{"compound": "TiTl2LiCl6(10-10) surface", "space_group": "R-3", "system": "8.0 Å thin film", "method": "GGA-PBEsol", "net spin moment [μB/atom]": 0.10}